Calculated properties

Formula; Symmetry; System; Functional; Remark; Result
substitutional manganese impurity at the Σ5 (310)[001] symmetric tilt grain boundary in face-centered cubic copper; -; one Mn atom per 0.20 nm² of boundary, pulled along its normal at 0 K with the lateral lattice held, 40-site bicrystal 3.6 Å across at its narrowest with boundaries 12 Å apart, strain counted from the clean bicrystal's length; r²SCAN; -; "distance between the Cu-Cu neighbours that the load stretches most (at the highest stress) 2.94 Å; radius of the largest void, to the nearest nucleus (at the highest stress) 2.2 Å; largest lateral slip between neighbouring atoms (at the highest stress) 0.1 Å"
gaseous InClI; -; name: chloroiodoindium; G0W0@ωB97X-D3(BJ)//ωB97X-D3(BJ); not checked against measurements; "binding energy of occupied level 7 (counted from the highest, with levels of like energy grouped) 14.3 eV; binding energy of occupied level 8 (counted from the highest, with levels of like energy grouped) 21.0 eV; binding energy of occupied level 9 (counted from the highest, with levels of like energy grouped) 24.0 eV; binding energy of occupied level 10 (counted from the highest, with levels of like energy grouped) 25.7 eV; binding energy of occupied level 11 (counted from the highest, with levels of like energy grouped) 25.8 eV"
monoclinic YAl3N4; Cm; niobium atom occupying an yttrium lattice site, an ordered alloy; G₀W₀@r²SCAN + r²SCAN relaxation energies; "less sure for a partly filled d or f shell; the host's gap may be too narrow; not converged with the cell's size; not checked against measurements"; transition level above valence band (+2/+1) 2.70 eV
gaseous TiH(iPr)3; -; name: hydridotriisopropyltitanium; ωB97M-V//ωB97X-D3(BJ); -; "C 2p share of the orbital emptied by vertical ionization 64 %; H 1s share of the orbital emptied by vertical ionization 18 %; Ti 3d share of the orbital emptied by vertical ionization 8 %; Ti 4s share of the orbital emptied by vertical ionization 6 %; root-mean-square radius of the orbital emptied by vertical ionization 2.3 Å"
SiO2 (amorphous, surface OH: 4.1 nm⁻²); -; "band of the O-H stretch of hydrogen-bonded OH bonded to Si (the lower in wavenumber of 2 such; one mode per cell) at the reacting site before the step O-H* + (O)2Hf(C5H5)(NMe2)* → (O)3Hf(C5H5)* + HNMe2 (earlier: HfCp(NMe2)3 binds at O-H and loses NMe2 as HNMe2, then the grafted group loses NMe2 as HNMe2 to another O-H), 1.5 nm² cell"; r²SCAN+rVV10; "not checked against measurements; one small patch, and a learned potential made the glass"; infrared intensity (per cell, field normal to the surface) 0.0 km/mol
antipolar orthorhombic (Pbca) ZrO2; -; clamped to the polar phase's (101) plane at -1% biaxial strain, in its own lowest orientation; HSE06 on r²SCAN+rVV10 geometries; not checked against measurements; "highest filled level relative to the polar Pca21 film's (aligned at the anions) -0.11 eV; lowest empty level relative to the polar Pca21 film's (aligned at the anions) -0.12 eV"
hexagonal hafnium; P63/mmc; boron interstitial migration, at the highest saddle for diffusion within the (001) plane, B next to 6 Hf; r²SCAN; -; "Bader charge of B -2.04 e; Bader volume of B 15.8 Å³"
Sn_5 adsorbed on pristine CoSi2(111) with an outermost Si-Co-Si trilayer; -; lowest heaped or upright form; r²SCAN+rVV10; -; "shortest Sn-Sn distance within the cluster 2.85 Å; shortest distance to a surface Co atom 2.53 Å; net Bader charge on the cluster 1.16 e; net Hirshfeld spin moment on the cluster 0.0 μB; adhesion energy against the free cluster frozen in this shape (positive if bound) 10.10 eV"
monoclinic HfO2; P21/c; Nb on Hf's site next to S on O's site, charge -1, spin 1, on the O site with 3 Hf at a mean 2.08 Å, about C1 symmetry, nucleus: O with 3 Hf at 2.12 to 2.23 Å and 1 Nb at 2.17 Å, 2.17 Å from the atom with the most spin; r²SCAN on HSE06 geometries; in a test radical the isotropic part was over 25% off the all-electron value; "isotropic ¹⁷O hyperfine coupling a -3.48 MHz; axial ¹⁷O hyperfine coupling b (A∥ = a + 2b) -2.26 MHz"
cubic silicon carbide; F-43m; interstitial N at the Si-core 90° Lomer dislocation, Burgers vector 1/2⟨110⟩, line along ⟨110⟩, glide plane (001), core structure: 5/7 ring, one defect per 12.3 Å of line; r²SCAN; the crystal between the cell's cores is strongly sheared; "distance from N to its nearest atom (in the bulk, charge +1) 1.32 Å; Löwdin charge of N (in the bulk, charge +1) -0.62 e; Hirshfeld moment of N (in the bulk, charge +1) 0.11 μB"
the gas-phase protolysis InH2(CH3) + H2 → InH3 + CH4; -; -; transition-state theory with Eckart tunneling on PW6B95-D3(BJ)//ωB97X-D3(BJ); the same calculation in ωB97M-V missed its lab check on rates; "log10 of the rate constant in cm³ molecule⁻¹ s⁻¹ (100 °C, high-pressure limit) -31.5; log10 of the rate constant in cm³ molecule⁻¹ s⁻¹ (200 °C, high-pressure limit) -27.7; log10 of the rate constant in cm³ molecule⁻¹ s⁻¹ (300 °C, high-pressure limit) -25.0; log10 of the rate constant in cm³ molecule⁻¹ s⁻¹ (400 °C, high-pressure limit) -23.1"
the aqueous cleavage of the Si-O bond of Si(OSiH3)(CH3)2-OSiH3 (a cluster model of a low-k organosilicate) by H2PO4⁻; -; 3 further explicit waters, etchant at 1 mol/L, associative path; ωB97M-V/C-PCM//B3LYP-D4; "this method missed its lab check; no saddle was found, so a constrained structure stands in for it; in ωB97M-V/SMD it lies below a neighboring minimum, so is no barrier from that side"; Gibbs energy of the first transition state relative to the separated reactants (Si-O forms, 25 °C) 59.3 kJ/mol
gaseous AlMe2(Me-amd); -; name: (N,N'-dimethylacetamidinato)dimethylaluminium; G0W0@ωB97X-D3(BJ)//ωB97X-D3(BJ); not checked against measurements; "binding energy of occupied level 14 (counted from the highest, with levels of like energy grouped) 16.6 eV; binding energy of occupied level 15 (counted from the highest, with levels of like energy grouped) 16.8 eV; binding energy of occupied level 16 (counted from the highest, with levels of like energy grouped) 17.7 eV; binding energy of occupied level 17 (counted from the highest, with levels of like energy grouped) 21.0 eV; binding energy of occupied level 18 (counted from the highest, with levels of like energy grouped) 21.5 eV; binding energy of occupied level 19 (counted from the highest, with levels of like energy grouped) 23.4 eV"
Ti5Si3; P63/mcm; Br migration by the interstitial mechanism, in the slowest direction, within the (001) plane; r²SCAN + harmonic transition-state theory; "not checked against measurements; one saddle of the network is mostly a move of host atoms, with an assumed prefactor"; "log10 of the diffusivity in m²/s (100 °C) -95.8; log10 of the diffusivity in m²/s (400 °C) -55.3; log10 of the diffusivity in m²/s (800 °C) -36.6; activation energy of diffusion (Arrhenius slope at 400 °C) 6.72 eV; log10 of the diffusion prefactor D0 in m²/s (400 °C) -5.1"
Si0.5Ge0.5(100)-(2×1), with one H on each dimer atom; -; etch step (*Ge)2(*SiH)Ge• + Cl2(g) → (*Ge)2(*SiH)GeCl + Cl(g) (the dangling bond taking Cl from Cl2), 1.22 nm² cell; HSE06-D3(BJ)//r²SCAN+rVV10; "not checked against measurements; one random arrangement of the alloy; other bonds change too"; desorption energy of the gaseous product 1.60 eV
AcBbA BcCaB-stacked bilayer Al2Te3 (α-In2Se3 structure) with the tetrahedral sides facing each other; -; sites lettered from the bottom, anions in capitals; optB86b-vdW; not checked against measurements; "electrostatic potential step (vacuum above minus below) -18.2 mV; interlayer shear mode of rigid layers 11.8 cm-1; interlayer breathing mode of rigid layers 21.0 cm-1; mean electrostatic potential at the upper layer's atoms minus the lower's -22.1 mV"
heavily doped InSb (F-43m) with 3.12% substitution of Sb by P ([P] = 4.5×10²⁰ cm⁻³); -; periodic array of neutral dopants, at the undoped r2SCAN+rVV10 lattice, no spin-orbit coupling; TASK on r²SCAN geometries; the same calculation in HSE06 missed its lab check; theoretical change in the band gap on doping (between the host-like band edges) -0.058 eV
wurtzite gallium nitride; -; silicon atom occupying a gallium lattice site complexed with a manganese atom occupying a gallium lattice site, charge 0, Cs symmetry, local vibrational mode: the 2nd highest of 8; RPBE at r²SCAN's lattice; may lie within the host's longitudinal optical band; harmonic wavenumber 770 cm-1
the reaction Ru(PhEt)(chd)(g) + 16 H2O(g) → Ru(s) + C6H6(g) + 8 CO2(g) + 22 H2(g); -; PhEt: ethylbenzene, chd: 1,3-cyclohexadiene; optB88-vdW//rev-vdW-DF2; this method missed its lab check, putting depositions too far uphill; "electronic reaction energy 6.45 eV; reaction free energy with each gas at 1 bar (200 °C) -4.87 eV; reaction free energy with each gas at 1 bar (300 °C) -6.40 eV; reaction free energy with each gas at 1 bar (400 °C) -8.00 eV"
[Ti(C3H2O4)2(OH)(H2O)]⁻(aq); -; "octahedral, singlet, ligand bound by 4 carboxyl O; ligand, in any protonation state: malonate"; B3LYP-D4/C-PCM with no outer waters; -; "shortest bond length from Ti to the ligand's carboxyl O 1.913 Å; longest bond length from Ti to the ligand's carboxyl O 1.988 Å; bond length from Ti to hydroxide 1.814 Å; bond length from Ti to water 2.153 Å"
Si2H6* → SiH3SiH2* + H* on the Si-terminated TaSi2(10-12) surface with 7.9 CH3O/nm² preadsorbed; -; 1.53 nm² cell; harmonic transition-state theory on optB88-vdW//rev-vdW-DF2; "the same calculation in rev-vdW-DF2 missed its lab check on clean surfaces' barriers; the surface itself rearranges; the layer rearranges into a lower form than its reference; an adsorbed state may be short-lived; it may split as it lands; the layer has a lower arrangement that the search missed; counts from the reactant's rearranged layer; the top may be too high, as its layer is in a higher form than the reactant's; the search may have missed a lower arrangement of the layer; may include a further rebuilding of the surface; the barrier may be far too high, as the top wasn't joined to the reactant; no saddle, as the path falls straight to the products"; "log10 of the forward rate constant in s⁻¹ (200 °C) 1.8; log10 of the forward rate constant in s⁻¹ (300 °C) 3.2; log10 of the forward rate constant in s⁻¹ (400 °C) 4.2"
amorphous In-Ga-Zn-O (In:Ga:Zn = 2:3:1); -; O atom (bonded to 2 In and 2 Ga at 1.87 to 2.18 Å), defect-free, quenched sample 4; r²SCAN; "such values missed their lab check; a learned potential made the glass"; "quadrupole coupling C_Q of ¹⁷O 2.08 MHz; field-gradient asymmetry η 0.56"
alpha-germanium; -; fluorine interstitial complexed with a substitutional bismuth dopant, in its lowest form at each charge; DD-r²SCAN; -; "lowest principal value of the elastic dipole (positive if it expands the crystal) (charge 0) 11.0 eV; middle principal value of the elastic dipole (positive if it expands the crystal) (charge 0) 11.0 eV; highest principal value of the elastic dipole (positive if it expands the crystal) (charge 0) 12.2 eV"
bare (10-10) surface of wurtzite ZnO; -; reaction Sn(NMe2)4 → Sn(NMe2)3* + NMe2* (dissociative adsorption), 1.34 nm² cell; r²SCAN+rVV10; charge probably enters the slab's conduction band, so it's sensitive to the k-mesh and method; "length of the new Sn-O bond in the product 2.14 Å; length of the new N-Zn bond in the product 1.91 Å"